CsCdAs (space group No. 194), compare: structure / DFT (PBE) / V_atom (PBE) 36.55 Å^3/atom / PBE formation energy -0.409 eV/atom
Gd2Sc2OsCl4 (space group No. 9) / r2SCAN meta-GGA / largest altermagnetic splitting between spin-up and spin-down bands 0.20 eV / avg. altermagnetic splitting ΔE_avg 0.044 eV / altermagnetic (AM) stabilisation energy ΔE = min(E_non-AM) − min(E_AM) 5.9 meV per magnetic atom
NaLi3MnH6 (space group No. 166) / r2SCAN meta-GGA (remark: the magnetic order is undecided) / magnetic moment per atom 0.09 μB/atom
TaXeF7 (space group P21) / r²SCAN+D4 / density ρ 4.28 g/cc